Simulation summary

Within r2SCAN, an O atom (bonded to 3 In and 1 Ga; 2.60 Å from the defect) at an O vacancy holding two H (charge +2; as one H on metal and a hydroxyl; the missing O was bonded to 3 In and 1 Zn; nearest metals Zn at 1.8 Å, In at 2.1 Å, In at 2.4 Å, In at 2.4 Å and Ga at 3.8 Å) in amorphous In-Ga-Zn oxide (In:Ga:Zn = 2:1:1) (remark: such values missed their lab check; a learned potential made the glass) is found to have a ¹⁷O C_Q of 2.41 MHz and an asymmetry η$_{Q}$ of the quadrupole coupling tensor of 0.60. An O atom (bonded to 1 Ti at 1.79 Å and 1 Hf at 1.99 Å with an angle of 148°; bonded to the added Ti; 4.2 Å into the monoclinic HfO2(010) from the electrode's outer plane) at Ti on Hf's site (3.3 Å into the monoclinic HfO2(010) from the electrode's outer plane) in a stack of m-HfO$_{2}$(010) with TiN(001) top and bottom electrodes was studied in PBEsol ΔSCF on r2SCAN geometries (remark: atoms' shifts narrowly missed their lab check; one small model of the interface; the stack has a lower, rebuilt form; includes a wider rearrangement of the stack), where its XPS binding-energy shift of O 1s from the same atom's defect-free value equals 0.21 eV, its initial-state O 1s binding energy shift relative to the same atom in the defect-free structure equals 0.72 eV and its ΔE$_{B}$^final(O 1s), screening term only, vs. the same atom without the defect equals -0.51 eV. Within r2SCAN+rVV10, Al-doped wurtzite Zn$_{0.67}$Mg$_{0.33}$O with Al on 8.33% of cation sites and charge-compensating vacancies on 4.17% of cation sites (zero stress, one Zn$_{26}$Mg$_{16}$Al$_{4}$O$_{48}$ special quasirandom structure (SQS)) (remark: not checked against measurements) is found to have a lattice parameter a of 3.230 Å and a unit-cell parameter c of 5.079 Å. Within r2SCAN, an O atom (neighbours In at 2.03 Å (which has 5 O), In at 2.19 Å (6 O), In at 2.21 Å (6 O), In at 2.22 Å (5 O); 2.58 Å from the defect) at an O vacancy (charge +2; the missing O was bonded to 4 In; nearest metals In at 1.9 Å, In at 2.3 Å, In at 2.6 Å, In at 2.8 Å and In at 3.0 Å) in glassy In$_{2}$O$_{3}$ (remark: not checked against measurements; a learned potential made the glass; without the cell's charged background, about 0.2 eV higher per unit of positive charge; with the core hole its sign may differ) is found to have an initial-state O 1s core-level shift (CLS) from the mean O binding energy in the defect-free film of 0.72 eV and an initial-state O 1s core-level shift (CLS) from the same atom's binding energy in the pristine structure of 0.75 eV. Within r2SCAN+rVV10//rev-vdW-DF2, the PO adsorbate on Mo(321) (remark: the same calculation in rev-vdW-DF2 missed its lab check) is found to have a formation energy relative to H$_{2}$O(g), PH$_{3}$(g) and H$_{2}$(g) of -3.22 eV. aluminum-doped HfO$_{2}$, monoclinic P21/c polymorph, 6.25% cation-site substitution, 1.56% of O sites vacant as compensation (Hf$_{30}$Al$_{2}$O$_{63}$ SQS supercell, one configuration, matched to the polar phase's (001) plane at -2% biaxial strain, own lowest-energy orientation) was studied in r2SCAN+rVV10, where its volume/cation equals 33.03 Å³ and its average biaxial film stress σ$_{f}$ (compressive negative) equals -8.4 GPa. Within r2SCAN, substitutional silver (Ag$_{Ge}$) in Ge (germanium) (total magnetic moment 1 μB for q = -2 and 0 μB for q = -3) (remark: one charge would lose its carrier to a band; such values missed their lab check) is found to have a reorganisation energy λ for q = -2, starting at the q = -3 equilibrium geometry of 0.05 eV, a dimensionless Huang–Rhys coupling constant S for the defect relaxing in charge state -2 from its charge -3 geometry of 4.6, an effective phonon energy ħΩ in charge state -2, along the -2/-3 configuration coordinate of 11 meV, a reorganisation energy λ for q = -3, starting at the q = -2 equilibrium geometry of 0.06 eV, a dimensionless Huang–Rhys coupling constant S for the defect relaxing in charge state -3 from its charge -2 geometry of 5.3 and an effective phonon energy ħΩ in charge state -3, along the -2/-3 configuration coordinate of 12 meV. Within HSE06+rVV10 on r2SCAN+rVV10 geometries, a single Pt atom on free-standing graphene with a V_C monovacancy, 4% biaxial tensile strain (remark: the same calculation in r2SCAN+rVV10 missed its lab check) is found to have a binding energy at the most stable site, relative to the free atom (positive = bound) of 8.37 eV, an E$_{TS}$ − E$_{free}$ atom for penetration through the sheet of -6.83 eV, an energy of the lowest-energy site referenced to the adatom on the pristine sheet of -6.44 eV and a transition-state energy for passing through the sheet, relative to an adatom on the pristine sheet of -4.90 eV. Within r2SCAN+rVV10, a free-standing (110) film of 8 cation layers cut from polar orthorhombic (Pca21) ZrO2 (polar axis c, with 1 × (O replaced by NH) on each face per 37 Å² cell) (remark: not checked against measurements) is found to have a ⟨d$_{M}$–NH⟩ for surface μ_3-NH of 2.27 Å, a mean Bader charge of surface μ_3-NH of -1.20 e, an avg. bond length of surface O (CN = 2) of 2.02 Å, an avg. Bader charge of surface O (CN = 2) of -1.27 e, an avg. bond length of surface O (CN = 3) of 2.10 Å and an avg. Bader charge of surface O (CN = 3) of -1.33 e. Substitutional indium next to substitutional indium (In$_{Si}$–In$_{Si}$) in Si (silicon) (charge -1, spin 1/2, about D3d symmetry, nucleus: Si with 4 Si at 2.34 to 2.36 Å, 5.83 Å from the atom with the most spin, mean of 6 alike) was studied in r2SCAN on HSE06 geometries, where its Voronoi spin population of the atom equals 0.015 electrons. Within r2SCAN, GaAs:S (F-43m, N_S = 3.4×10²⁰ cm⁻³, 1.56% of As sites) (periodic dopants in charge state q = 0, undoped lattice parameters from r2SCAN, w/o SOC) (remark: not checked against measurements) is found to have a change in energy on doping of the lowest level arising from the conduction band edge splitting of -0.100 eV, a spectral weight of the lowest level of the split conduction band edge of 89 %, a shift of the second-lowest split CBM level upon doping of 0.275 eV and a Bloch spectral weight of the next-to-lowest level of the split CB edge of 9 %. a two-atom system of uncharged In and Os in free space (lowest-energy electronic solution found) was studied in scalar-relativistic r2SCAN, where its ΔE from the lowest to the next-lowest electronic configuration found at R = 1.5 Å equals 0.14 eV, its ΔE from the lowest to the next-lowest electronic configuration found at R = 1.6 Å equals 0.22 eV, its ΔE from the lowest to the next-lowest electronic configuration found at R = 1.8 Å equals 0.43 eV, its ΔE from the lowest to the next-lowest electronic configuration found at R = 2 Å equals 0.13 eV, its ΔE from the lowest to the next-lowest electronic configuration found at R = 2.2 Å equals 0.33 eV and its ΔE from the lowest to the next-lowest electronic configuration found at R = 2.4 Å equals 0.43 eV. An O atom (bonded to 1 Si at 1.56 Å and 1 Ga at 1.78 Å with an angle of 143°; 5.1 Å from the defect's centre; 1.7 Å into the amorphous SiO2 from the interface at the N face (000-1) of GaN) at interstitial H (charge -1; 3.7 Å into the amorphous SiO2 from the interface at the N face (000-1) of GaN) in a stack of SiO$_{2}$/GaN (polar faces) was studied in r2SCAN ΔSCF on HSE06 geometries (remark: atoms' shifts narrowly missed their lab check; one small model of the interface), where its XPS binding-energy shift of O 1s from the same atom's defect-free value equals -0.35 eV. Within ωB97M-V/C-PCM//B3LYP-D4, the aqueous cleavage of the Si-Si bond of Si(SiH3)F2-SiH3 (a cluster model of silicon) by HF2⁻ with NH4⁺ (3 further explicit waters, etchant at 1 mol/L, its parts already together, associative path) (remark: this method missed its lab check; the change with temperature is unreliable; rough, as its top isn't a saddle; B3LYP-D4 and ωB97M-V disagree, so the saddle may be misplaced) is found to have a log10(k$_{Eyring}$/s⁻¹) per bond at 80 °C with 1 mol/L pre-associated etchant of 1.1. Within rev-vdW-DF2, a single silicon atom substituted into the copper lattice 2.1 Å beneath the (111) face (remark: this method missed its lab check on pure metals) is found to have a Si_Cu defect formation energy with chemical potentials from solid Si and solid Cu of -0.18 eV and an impurity segregation energy, E(this site) − E(same site type 4.1 Å deep) of 0.07 eV. the gas-phase dissociation GeMe2(NH2) → GeMe2 + NH2 was studied in PBE0-D3(BJ)//ωB97X-D3(BJ) (remark: not checked against measurements; a structure keeps a stray imaginary mode), where its BDE(0 K) equals 2.57 eV.